interstitial H in the near-interface region of the SiO2/GaN(1-100) system, 0.1 Å from interface 1 in a-SiO2, bonded to 1 O for q = +1 and to 1 Si for q = -1 by TASK (remark: one site in one model; a metastable level in HSE06; the H stays a proton, with its electrons on the stack's own atoms; its depth differs with its charge; the same calculation in HSE06 missed its lab check) -> defect transition level (+1/0) above EV of GaN 2.99 eV